{"compound": "Fe-Pt compound FePt3", "space_group": "I4/mmm", "method": "DFT-r2SCAN", "length of lattice vector a [angstrom]": 3.898, "c [angstrom]": 7.755, "density [g/cm³]": 18.07, "nearest-neighbor distance averaged over all atoms [angstrom]": 2.749, "minimum distance between any two atoms [angstrom]": 2.749, "lab value": "FePt3 (isoferroplatinum, Pm-3m): density = 18.41 g/cm³ (calculated from X-ray cell)"}
{"compound": "As4Ga4InSb", "space_group": "Imm2", "method": "DFT-r2SCAN", "length of lattice vector a [angstrom]": 4.129, "unit-cell parameter b [angstrom]": 4.130, "c [angstrom]": 29.34}
{"compound": "Mn-Rh-Pt-Al compound MnRhPtAl", "space_group": "F-43m", "method": "DFT-PBEsol", "length of lattice vector a [angstrom]": 6.039, "density [g/cm³]": 11.46, "nearest-neighbor distance averaged over all atoms [angstrom]": 2.615, "minimum distance between any two atoms [angstrom]": 2.615}
{"compound": "hafnium tin selenide (HfSn2Se6)", "space_group": "R-3", "system": "Te_Se, 1 of 24 replaced", "method": "r2SCAN+D3(BJ)", "length of lattice vector a [angstrom]": 6.635, "c [angstrom]": 18.91, "average distance from the dopant site to its 3 nearest neighbors [angstrom]": 2.912, "per-atom volume change ΔV/V_0 [%]": 1.156}